* gas-phase reaction ScCl2(hmds) → ScCl2 + hmds, hmds: bis(trimethylsilyl)amido: r2SCAN-D4//PBE0-D3(BJ) (remark: not checked against measurements) bond dissociation enthalpy at 298 K 476.1 kJ/mol
* gas-phase dissociative electron capture by [InF3]2 to give InF3 and the InF3⁻ anion: B2GP-PLYP-D3(BJ)//ωB97X-D3(BJ) (remark: not checked against measurements) thermochemical threshold energy at 0 K -0.35 eV
* Si–N bond scission in aqueous Si(NH2)3-N(CH3)2, a molecular model of SiCN, by H2O with the aid of H3PO4, associative pathway, 3 additional explicit waters, etchant concentration 1 mol/L: r2SCAN-D4/SMD//B3LYP-D4 (remark: this method missed its lab check) Gibbs energy of the product complex relative to the separated reactants (25 °C) -166.4 kJ/mol
* breaking of the silicon-silicon bond in SiH2(OH)-SiH2SiH3 (a molecular model of silicon) by the F⁻ ion in water, associative pathway, 3 additional explicit waters, etchant concentration 1 mol/L: ωB97M-V/SMD//B3LYP-D4 (remark: this method missed its lab check) Gibbs energy of the reactant complex relative to the separated reactants (25 °C) 19.7 kJ/mol, Gibbs energy of the first transition state relative to the separated reactants (Si-F forms, 25 °C) 45.1 kJ/mol, Gibbs energy of the first intermediate relative to the separated reactants (adduct, 25 °C) 31.4 kJ/mol, Gibbs energy of the second transition state relative to the separated reactants (Si-Si breaks, 25 °C) 45.2 kJ/mol, Gibbs energy of the second intermediate relative to the separated reactants (with the bond broken and a new group on the center, 25 °C) 30.5 kJ/mol, Gibbs energy of the third transition state relative to the separated reactants (H transfer, 25 °C) 31.6 kJ/mol
* pyridine adsorbed on TiN(111), with a full layer of O in the places of the next N, molecularly adsorbed at 1.08 per nm²: r2SCAN+rVV10 (remark: an idealized termination; a bond of the surface opens) net Bader charge on the adsorbate 0.10 e, work function change on adsorption -2.84 eV
* (11-20)-oriented 180° domain wall in LiI with the wurtzite structure, armchair IDB, ε_11 = ε_22 = -3% (3 = polar axis): DFT-r2SCAN (remark: not checked against measurements) wall energy 36.6 mJ/m², barrier for the whole wall to move one step 39.8 mJ/m², change in polarization across the wall 48.6 μC/cm²
* amorphous In-Ga-Zn-O (In:Ga:Zn = 5:1:6), Zn atom (bonded to 4 O; 3.36 Å from the defect) at an O vacancy (charge +2; the missing O was bonded to 2 In and 2 Zn; nearest metals Zn at 2.0 Å, Zn at 2.4 Å, In at 2.4 Å, In at 2.7 Å and Zn at 3.0 Å): LAK on r2SCAN geometries (remark: such values missed their lab check; a learned potential made the glass) quadrupole coupling C_Q of ⁶⁷Zn 22.3 MHz
* amorphous In-Ga-Zn-O (In:Ga:Zn = 2:1:2), O atom (bonded to 1 In and 3 Zn; 3.34 Å from the defect) at an O vacancy (charge +2; the missing O was bonded to 1 In, 1 Ga and 1 Zn; nearest metals Zn at 2.3 Å, Ga at 2.7 Å, In at 3.0 Å, In at 3.1 Å and Ga at 3.4 Å): LAK on r2SCAN geometries (remark: such values missed their lab check; a learned potential made the glass) quadrupole coupling C_Q of ¹⁷O -2.49 MHz
* gaseous Lu(C2H12B2N)3(thf) (C2H12B2N has SMILES [BH3-][N+]([BH3-])(C)C), from the crystal with space group P21/c, 4 formula units per primitive cell: rev-vdW-DF2 dipole moment 5.33 D, mean Lu-O bond length 2.349 Å, mean Lu-B bond length 2.770 Å
* F-terminated Si(100)-(2×1) (one F per dimer atom), C atom (in C2H5; bonded to 2 H and C, and to Si of the surface) of reacted GaEt3 (split into C4H10FGa (with F from the slab, with no bond to the surface) and C2H5 (on Si)), areal coverage of 0.85 per square nanometer: r2SCAN+rVV10 (remark: other products may be lower) shortest bond length C-H 1.09 Å, longest bond length C-H 1.10 Å, bond length C-C 1.53 Å, bond length C-Si (to the surface) 1.89 Å, height above the adsorbate-free surface's top heavy atom 0.3 Å
* zinc-blende GeSi in F-43m, Sb on Si's site, ordered model, charge +1, no free-carrier scattering, 1e20 defects/cm³: PBEsol (partly with r2SCAN force constants) + T-matrix and Boltzmann transport (remark: the same calculation in r2SCAN missed its lab check on dopants that give free carriers; the real, disordered material conducts heat much less well) mean phonon-defect scattering rate from the mass change alone (0.5 THz) 0.021 ns⁻¹, mean phonon-defect scattering rate from the mass change alone (1 THz) 0.43 ns⁻¹, mean phonon-defect scattering rate from the mass change alone (1.5 THz) 4.0 ns⁻¹, mean phonon-defect scattering rate from the mass change alone (2 THz) 52 ns⁻¹, mean phonon-defect scattering rate from the mass change alone (3 THz) 29 ns⁻¹, mean phonon-defect scattering rate from the mass change alone (4 THz) 23 ns⁻¹
* Cl-terminated Si(001)-(2×1) with a subsurface C neighbour (one atom, just below the reaction site), reaction GeH4(g) + Cl* → H* + GeH3Cl(g) (exchange with a surface group; the two bonds swap partners) at a surface Si atom, 2.36 nm² supercell: r2SCAN+rVV10 length of the new H-Si bond in the product 1.48 Å